Simulation summary

[PET-MAD-S 1.6 (machine-learned potential)] cubic In1 Li3 Nb4 Ru8 (space group Pm-3m): compression modulus = 184 GPa
[PBEsol] orthorhombic Hf5 Ru6 Sn1 (space group Immm): compression modulus = 214 GPa
[PET-MAD-S 1.6 (machine-learned potential)] tetragonal Cd2 P2 Ra1 (space group I4/mmm): compression modulus = 46 GPa
[PBEsol] trigonal Ge2 La1 Mg1 Pd2 (space group P-3m1): compression modulus = 102 GPa
[SevenNet-0+D3(BJ) (machine-learned potential)] monoclinic Cu2 Ge1 S2 Se1 (space group Cc): compression modulus = 74 GPa
[MACE-MPA-0 (machine-learned potential)] fcc lanthanum (space group Fm-3m): compression modulus = 23 GPa [experiment: bulk modulus 24.8 GPa (fcc)]
[PBEsol] WRu5Al4 (space group P4/mmm): compression modulus = 235 GPa
[MACE-MPA-0 (machine-learned potential)] monoclinic Ag1 Au6 Ni2 Pd1 Sr2 (space group C2): compression modulus = 84 GPa